Computed values

DFT-r2SCAN predicts that YSiBr5 [P2_1/m] has a B0 of 6 GPa.
r2SCAN+U predicts that NiSiO3 [R-3] has a B0 of 242 GPa.
DFT-r2SCAN predicts that PtCo3H2 [R-3m] has a B0 of 224 GPa.
DFT-PBEsol predicts that Ti4Sc7N12 [P-1] has a B0 of 212 GPa.
r2SCAN+U gives V2Si4O11 [P1] a B0 of 68 GPa.
DFT-PBEsol predicts that V5Ge3 [I4/mcm] has a B0 of 193 GPa.
DFT-r2SCAN gives NaBa2AgB2O6 [P2_1/c] a B0 of 55 GPa.
DFT-r2SCAN gives Ca2B2O5 [P21/c] a B0 of 89 GPa.
DFT-r2SCAN predicts that MgInAlS4 [Imma] has a B0 of 83 GPa.
DFT-r2SCAN predicts that Ti3HfN4 [Pm-3m] has a B0 of 287 GPa.
r2SCAN+rVV10 gives Bi6GeTe9I2 [P-3m1] a B0 of 27 GPa.
DFT-r2SCAN predicts that B2P2O7F2 [P-1] has a B0 of 37 GPa.
DFT-r2SCAN gives ScGeO [P4/nmm] a B0 of 108 GPa.
DFT-r2SCAN gives CaSr3O4 [Pm-3m] a B0 of 98 GPa.
DFT-r2SCAN predicts that Sn4GeSi3 [P-43m] has a B0 of 61 GPa.
r2SCAN+U predicts that Ti3Mn5Ge2O20 [P2/c] has a B0 of 234 GPa.
DFT-r2SCAN gives FeCo3 [P4/mmm] a B0 of 199 GPa.
DFT-r2SCAN predicts that YSiHBrF3 [Pm] has a B0 of 18 GPa.
DFT-r2SCAN gives AlCa2O4 [I4/mmm] a B0 of 144 GPa.
r2SCAN+D4 predicts that Si6As8Se3 [P3m1] has a B0 of 31 GPa.
r2SCAN+rVV10 predicts that Sb4Se5S [P2_1/m] has a B0 of 26 GPa.
r2SCAN+rVV10 gives In2HgSe3Br2 [C2] a B0 of 21 GPa.
r2SCAN+U predicts that brannerite-type magnesium metavanadate has a B0 of 60 GPa.
DFT-r2SCAN gives IrSn2 [Fm-3m] a B0 of 129 GPa.
DFT-r2SCAN gives ReWB4 [Pmm2] a B0 of 331 GPa.
r2SCAN+rVV10 gives TlNbI4Br2 [P1] a B0 of 12 GPa.
DFT-r2SCAN gives WTiMgO6 [R3] a B0 of 127 GPa.
r2SCAN+rVV10 gives Mg4Te3Br2 [I-4m2] a B0 of 24 GPa.
DFT-PBEsol predicts that Ta2Si [I4/mcm] has a B0 of 228 GPa.
r2SCAN+U gives Ta7Cu3O19 [P6_3/mcm] a B0 of 199 GPa.
DFT-r2SCAN predicts that NiCoTaHfSi2 [R3m] has a B0 of 190 GPa.
DFT-r2SCAN predicts that Ba3LaPd3Si20 [Pm-3n] has a B0 of 90 GPa.